Computed values

HISS predicts that the (100) surface of HfSi₂C₃ [Imm2] (film thickness 8.0 Å) has an electron affinity of 3.12 eV.